Crystal  Space group  Functional  Energy of formation [eV per atom]
HfTiSi4  Amm2, #38  GGA-PBEsol  -0.65